First-principles data

MoCoP2 (P63/mmc) by r2SCAN => occupation n_4d per Mo atom 5.5, DOS-weighted average of E − EF over occupied Mo 4d states -3.31 eV, occupation n_3d per Co atom 8.0, DOS-weighted average of E − EF over occupied Co 3d states -2.32 eV, occupation n_3p per P atom 3.5, DOS-weighted average of E − EF over occupied P 3p states -4.87 eV
CuLa2PtSn4 (Amm2) by r2SCAN => occupation n_3d per Cu atom 9.7, DOS-weighted average of E − EF over occupied Cu 3d states -3.59 eV, occupation n_5s per Sn atom 1.4, DOS-weighted average of E − EF over occupied Sn 5s states -7.90 eV, occupation n_5p per Sn atom 2.8, DOS-weighted average of E − EF over occupied Sn 5p states -3.14 eV